| Compound | Space group | System | Method | Remark | ¹⁷O hyperfine coupling (A_xx + A_yy + A_zz)/3 [MHz] | Anisotropic part b of the ¹⁷O hyperfine interaction (A∥ = a_iso + 2b) [MHz] | Oxygen-17 quadrupole coupling constant (QCC) [MHz] | Voronoi atomic spin population ρ [electrons] |
|---|---|---|---|---|---|---|---|---|
| monoclinic hafnia | P2_1/c, No. 14 | Zr_Hf-Ti_Hf pair, charge +1, spin 1/2, about C1 symmetry, nucleus: O with 3 Hf at 2.15 to 2.24 Å and 1 Ti at 2.24 Å, 2.83 Å from the atom with the most spin | DD-PBE0 on HSE06 geometries | - | -3.14 | -3.41 | -1.66 | 0.018 |
| α-aluminum oxide | R-3c, No. 167 | Si_Al-Cl_O pair, charge +1, spin 1/2, about C1 symmetry, nucleus: O with 1 Si at 1.73 Å and 3 Al at 1.87 to 2.18 Å, 1.73 Å from the atom with the most spin | PBEsol on HSE06 geometries | this charge is never the stable one | -77.7 | -6.98 | -3.12 | 0.048 |
| m-zirconium dioxide | - | Sr_Zr-N_O pair, charge +2, spin 1/2, on the O site with 3 Zr at a mean 2.09 Å, about C1 symmetry, nucleus: O with 1 N at 1.34 Å and 3 Zr at 2.29 to 2.61 Å, 1.34 Å from the atom with the most spin | PBEsol on HSE06 geometries | - | -11.5 | -32.7 | -10.5 | 0.186 |